Calculated properties

* TiTaO₄ [Cmmm], (110) surface plane, outermost layer O, subsurface Ti and, on the other side, outermost layer O, subsurface Ta: r²SCAN mean surface energy 1.25 J/m², mean tensile surface stress averaged over directions 0.9 N/m
* Sr₃CoIrO₆ [R-3c], (10-11) surface plane, outermost layer O, subsurface SrCo, from the bulk band edges: r²SCAN electron affinity 2.88 eV
* Al₂O₃ [C2/m], interstitial platinum diffusion, θ-phase, +2 charge state: HSE migration barrier (along [0 1 0]) 1.12 eV
* CsCl-type ScCo, neutral missing scandium atom, μ_Sc at the Sc-rich limit: r²SCAN (remark: ends as Co on Sc's site beside a vacancy of Co) formation energy 3.10 eV
* RbHgSbSe3 [P21/c], (010) surface, ending in Rb (out of RbSe) over half a plane of Hg, Se (out of RbSe) and 2 Se: r2SCAN+rVV10 outer atoms move out from slab middle (Rb) -0.47 Å
* Ag₃AuF₁₂ [P-1]: r²SCAN formation energy -1.19 eV/atom
* HfO₂ [Pca2₁], scandium–zirconium complex (Sc(Hf)–Zr(Hf)): HSE transition level above valence band (+1/0) 0.46 eV, transition level below conduction band (+1/0) 5.62 eV, transition level above valence band (0/-1) 0.70 eV, transition level below conduction band (0/-1) 5.38 eV
* ordered SrZr₀.₅Ti₀.₅O₃ [I4/m], (110) surface plane, outermost layer Sr₂O₂, subsurface O and, on the other side, outermost layer O, subsurface ZrTiO₂: r²SCAN mean surface energy 1.22 J/m², filled surface states above valence top 0.93 eV, mean tensile surface stress averaged over directions 1.4 N/m
* ZrO2 [P21/c], Ge migration by the interstitial mechanism, monoclinic, charge +4: r²SCAN migration barrier (within the (1 0 0) plane) 2.63 eV, upper bound on the migration barrier (in all three dimensions) 2.74 eV
* GdAl₂Si₂ [P-3m1]: r²SCAN nearest neighbours (Al–Si) 2.50 Å, nearest neighbours (Gd–Si) 2.99 Å
* MgMo₃S₄ [P-1], (100) surface plane, outermost layer Mg, subsurface S: r²SCAN outer atoms move out from slab middle (Mg) -1.63 Å
* Mn₃CoAl₄ [P4/mmm], (001) surface plane, outermost layer Mn, subsurface Al, Mn and Al: r²SCAN work function 3.70 eV
* BaPtCl6 [C2/c], interstitial H: r2SCAN+rVV10 with HSE06 band edges transition level above valence band (+1/0) 2.19 eV, transition level below conduction band (+1/0) 0.91 eV, transition level above valence band (0/-1) 2.51 eV, transition level below conduction band (0/-1) 0.59 eV
* ZnTe [F-43m], La migration by the interstitial mechanism, zinc-blende, charge +3: r²SCAN (remark: The r2SCAN search in the smaller supercell gave a path whose top lies 0.3 eV above this path's highest saddle in that same cell) migration barrier (in all three dimensions) 0.65 eV
* Ca2Ta2O7 [C2/m], Ca vacancy: r2SCAN with HSE06 band edges transition level above valence band (-1/-2) 1.97 eV, transition level below conduction band (-1/-2) 4.28 eV
* ordered AgIn₀.₅Al₀.₅Se₂ [I-4], (101) surface plane, outermost layer Ag, subsurface Se, from the bulk band edges: r2SCAN+rVV10 ionization energy 5.67 eV